Task: estimate the GGA-PBEsol result for Li2LaScTe4 in P2/m (remark: doubtful).
Answer: low-frequency dielectric constant 25